Computed values

Within r2SCAN meta-GGA, neutral iron on the iridium site in Hf$_{2}$FeIr (No. 123) (pure-element reservoirs, 32-atom supercell) is found to have a formation energy of 1.73 eV.